| formula | space group | system | method | volume [Å3/atom] |
|---|---|---|---|---|
| HfV₂H₄ | I4₁/a, #88 | under biaxial strain of -1.5% in the (001) plane | r2SCAN meta-GGA | 8.0 |
| BaMnSn₂ | I4/mmm, #139 | - | r2SCAN meta-GGA | 31.5 |
| TaNbFe4In2 | R-3m | +2.4% biaxial strain in the (0001) plane | PET-OMAD-S (machine-learned potential) | 14.3 |
| PtFeCo₃Ni₃ | P4mm, #99 | - | AM05 | 11.1 |
| CoNiGeSi | Pmc2₁, #26 | under biaxial strain of -2.25% in the (100) plane | DFT (PBE) | 12.6 |
| FeTaP₂I₂ | P6̄m2, #187 | under biaxial strain of -0.8% in the (0001) plane | PBE+D3(BJ) | 20.1 |
| LaCaBi | I4/mmm | - | DFT (PBEsol) | 32.0 |
| TiMoSe₄ | P6̄m2, #187 | pressurized to 6 GPa | rev-vdW-DF2 | 19.1 |